Formula; Symmetry; Theory; Result; experiment
Y2PI2; P-3m1; rev-vdW-DF2; "calculated density 5.11 g/cm3; Fermi-level density of states 0.29 per eV per atom"; -
monoclinic LiSn2Br5; C2/c, monoclinic; r²SCAN+rVV10; net magnetization 0.00 μB/atom; -
HfTa15O35; Pm; r2SCAN meta-GGA; "bandwidth of hyperbolic dispersion 0.27 eV; C* 2; L* 47; color coordinate a* -1; CIE 1976 colour parameter b* 0.00; lowest principal plasma energy 0.00 eV"; -
monoclinic Cs2Cr2O7; C2/m, monoclinic; r2SCAN meta-GGA; E_f -2.01 eV/atom; Cs2Cr2O7 (phase not stated): formation enthalpy = -499.24 kcal/mol, or -1.9681 eV/atom (298 K)
trigonal LiCuIn2O4; P-3m1, trigonal; r2SCAN meta-GGA; calculated Kane energy EP of the lowest direct interband transition 0.00 eV; -
PbGe3Te4; R3m; vdW-DF3-opt2; net magnetization 0.00 μB/atom; -
cubic HfTaRe2; Fm-3m, cubic; r2SCAN meta-GGA; E_f -0.44 eV/atom; -
orthorhombic BaSiN2; Cmce, orthorhombic; r²SCAN+rVV10; "mh* along the heaviest direction 5.25 m_0; VB1–VB2 splitting at the VBM 0.39 eV; closest approach in energy of the next band to the lowest conduction band in the vicinity of the CBM 0.00 eV; minimum splitting between the top two valence bands near the VBM 0.20 eV"; -